DFT results

When Zr8Pd3Ag in P4/mmm is calculated with r²SCAN, the mean Bader charge (Pd) is -1.54 e and the mean Bader charge (Ag) is -1.18 e.
We ran r²SCAN on MnAu2Zn2 in C2/m and found that its mean Bader charge (Mn) is 0.87 e, its mean Bader charge (Au) is -0.81 e and its mean Bader charge (Zn) is 0.38 e.